At the HSE06 level, a Sn-on-Ga substitution neighboring a Mn-on-Ga substitution in gallium mononitride (charge +1, spin 2, about C1 symmetry, nucleus: Ga with 4 N at 1.94 to 1.95 Å, 3.18 Å from the atom with the most spin) (remark: the isotropic part lacks core polarization) shows a principal ⁶⁹Ga hyperfine value (smallest in size) of 15.0 MHz, a principal ⁶⁹Ga hyperfine value (middle in size) of 15.5 MHz and a principal ⁶⁹Ga hyperfine value (largest in size) of 18.9 MHz.
At the HSE06 level, a Pd-on-Ga substitution in gallium monoarsenide (charge -1, spin 1, about C3v symmetry, nucleus: Ga with 4 As at 2.45 to 2.47 Å, 3.95 Å from the atom with the most spin, mean of 6 alike) (remark: the ground state is unsure; sensitive to the k-mesh; the isotropic part lacks core polarization) shows a principal ⁶⁹Ga hyperfine value (smallest in size) of 18.5 MHz, a principal ⁶⁹Ga hyperfine value (middle in size) of 19.5 MHz and a principal ⁶⁹Ga hyperfine value (largest in size) of 27.4 MHz.
According to HSE06, a Ca-on-Ga substitution neighboring a Be-on-Ga substitution in beta-gallium sesquioxide [No. 12] (charge -1, spin 1/2, on the Ga site with 4 O at a mean 1.84 Å and the Ga site with 6 O at a mean 2.00 Å, about C1 symmetry, nucleus: Ga with 6 O at 1.92 to 2.08 Å, 4.0 Å from the atom with the most spin) (remark: the isotropic part lacks core polarization) has a principal ⁶⁹Ga hyperfine value (smallest in size) of -9.30 MHz, a principal ⁶⁹Ga hyperfine value (middle in size) of -11.1 MHz and a principal ⁶⁹Ga hyperfine value (largest in size) of -11.6 MHz.